Computed values

When a (11-20)-oriented Au2 Bi1 Ca3 surface (P-3m1) is calculated with r²SCAN+rVV10, the γ<sub>surf</sub> is 0.77 J m-2.
When the (01-1) surface of Al23B50 (P-1) is calculated with DFT-r2SCAN, the γ<sub>surf</sub> is 1.80 J m-2.
We ran DFT-r2SCAN on a (10-12)-oriented zirconium sulfocarbide MAX phase surface and found that its γ<sub>surf</sub> is 2.04 J m-2.
We ran r²SCAN+rVV10 on a (100)-oriented Hg1 Li1 O4 V1 surface (Cmcm) and found that its γ<sub>surf</sub> is 0.46 J m-2.